{"compound": "a-InGaZnO4 (low density, 5.53 g/cc)", "system": "O atom (bonded to 3 In; 1.82 Å from the defect) at an O vacancy holding two H (charge +2; as one H on metal and a hydroxyl; the missing O was bonded to 3 In and 1 Ga; nearest metals Ga at 1.9 Å, In at 2.3 Å, In at 2.4 Å, In at 2.6 Å and In at 3.5 Å)", "method": "r²SCAN", "remark": "not checked against measurements; a learned potential made the glass; includes a lasting rearrangement of the glass; without the cell's charged background, about 0.2 eV higher per unit of positive charge; with the core hole its sign may differ", "O 1s XPS binding energy shift (initial-state approximation) referenced to the mean of all O sites in the defect-free film [eV]": 0.02, "initial-state oxygen 1s core-electron binding energy minus that of the same atom without the defect [eV]": 0.42}
{"compound": "amorphous 1:1:4 indium-gallium-zinc oxide", "system": "O atom (of a hydroxyl; neighbours Ga at 1.99 Å (which has 5 O), Zn at 2.01 Å (4 O), Zn at 2.18 Å (5 O); H at 0.979 Å; 0.98 Å from the defect) at interstitial H (charge +1; as a hydroxyl; nearest metals Zn at 2.4 Å, Ga at 2.5 Å, Zn at 2.7 Å, Zn at 2.7 Å and Zn at 2.7 Å)", "method": "r²SCAN", "remark": "not checked against measurements; a learned potential made the glass; includes a lasting rearrangement of the glass; without the cell's charged background, about 0.2 eV higher per unit of positive charge; with the core hole its sign may differ", "O 1s XPS binding energy shift (initial-state approximation) referenced to the mean of all O sites in the defect-free film [eV]": 0.74, "initial-state oxygen 1s core-electron binding energy minus that of the same atom without the defect [eV]": 0.70}